We ran PBEsol on r²SCAN geometries on rhodium hopping between interstitial positions in tantalum nitride (#189) (remark: not checked against measurements; may not be converged with the cell's size) and found that its solution energy at the highest saddle point, relative to bulk Rh is 9.54 eV.